Simulation summary

PBE0-D3(BJ)//ωB97X-D3(BJ) gives the gas-phase DEA reaction SnCl₂(C₂H₄) + e⁻ → SnCl(C₂H₄)⁻ + Cl (remark: not checked against measurements) a thermochemical reaction threshold ΔE(0 K) of 2.04 eV.

CCSD(T)//ωB97X-D3(BJ) gives the gas-phase dissociative ionization e⁻ + BMe2(NCO) → BMe(NCO) + CH3⁺ + 2 e⁻ (remark: not checked against measurements) a thermochemical reaction threshold ΔE(0 K) of 14.18 eV.

r2SCAN-D4//ωB97X-D3(BJ) gives the gas-phase dissociative ionization e⁻ + ScCl2(OEt) → ScCl(OEt) + Cl⁺ + 2 e⁻ (remark: not checked against measurements) a thermochemical reaction threshold ΔE(0 K) of 18.32 eV.

ωB97M-V//ωB97X-D3(BJ) gives the gas-phase dissociative ionization e⁻ + Si(allyl)H3 → Si(allyl)H2⁺ + H + 2 e⁻ (remark: not checked against measurements) a thermochemical reaction threshold ΔE(0 K) of 10.29 eV.

B2GP-PLYP-D3(BJ)//ωB97X-D3(BJ) predicts that the gas-phase dissociative ionization e⁻ + nBuOH → CH2CH2OH⁺ (rearranged) + C2H5 + 2 e⁻ (parent molecule: 1-butanol) (remark: this method's mean absolute error is over its lab check's limit) has a thermochemical reaction threshold ΔE(0 K) of 9.99 eV.

CCSD(T)//ωB97X-D3(BJ) predicts that the gas-phase dipolar dissociation e⁻ + Rh(CO)(N₂) → Rh(N₂)⁻ + CO⁺ + e⁻ (remark: not checked against measurements; some of this molecule's thresholds have a large triples correction) has a thermochemical reaction threshold ΔE(0 K) of 15.01 eV.

r2SCAN-D4//ωB97X-D3(BJ) gives the dipolar dissociation (DD) channel e⁻ + GeCl₃ → Cl⁻ + [GeCl₂]⁺ + e⁻ (gas phase) (remark: not checked against measurements) a thermochemical reaction threshold ΔE(0 K) of 8.55 eV.

B2GP-PLYP-D3(BJ)//ωB97X-D3(BJ) predicts that the gas-phase dissociative ionization e⁻ + Co(allyl)(CO)2 → Co(allyl)(CO) + CO⁺ + 2 e⁻ (remark: not checked against measurements; the double hybrid and the other functionals disagree) has a thermochemical reaction threshold ΔE(0 K) of 16.84 eV.

ωB97M-V//ωB97X-D3(BJ) predicts that the gas-phase dissociative electron attachment e⁻ + TeH(vinyl) → TeH + C2H3⁻ (remark: not checked against measurements) has a thermochemical reaction threshold ΔE(0 K) of 1.85 eV.

PBE0-D3(BJ)//ωB97X-D3(BJ) gives the reaction SnHF₂(g) + e⁻ → SnHF(g) + F⁻(g) (remark: not checked against measurements) a thermochemical reaction threshold ΔE(0 K) of 0.25 eV.

ωB97M-V//ωB97X-D3(BJ) gives the gas-phase dissociative ionization e⁻ + ZnMe(OtBu) → ZnMe + OtBu⁺ (rearranged) + 2 e⁻ (remark: not checked against measurements) a thermochemical reaction threshold ΔE(0 K) of 9.66 eV.

ωB97M-V//ωB97X-D3(BJ) predicts that the gas-phase ion-pair formation e⁻ + CuCp(PMe3) → Cu(PMe3)⁺ + Cp⁻ + e⁻ (remark: not checked against measurements) has a thermochemical reaction threshold ΔE(0 K) of 6.96 eV.